Calculated properties

At the r²SCAN level, AlRu₃Ti₄ (space group Pmmm) shows a volume of 15 A^3/atom.

At the r²SCAN level, FeNi4 (space group I4/m) shows a volume of 11 A^3/atom.

According to r²SCAN, PuCa₂Cs₃O₆ (space group C2/m) has a volume of 19 A^3/atom.

According to r²SCAN, Zn₃Pt₄Sr₂Sb (space group P4̄m2) has a volume of 20 A^3/atom.

According to r2SCAN+rVV10, CsSe₂ (space group C2/c) has a volume of 35 A^3/atom.

At the r²SCAN level, Co₃Fe₄ (space group C2/m) shows a volume of 11 A^3/atom.

According to r2SCAN+U, ZnFeO₂F₅ (space group Imma) has a volume of 14 A^3/atom.

At the r2SCAN+U level, Na2CaNpCl8 (space group P2/m) shows a volume of 28 A^3/atom.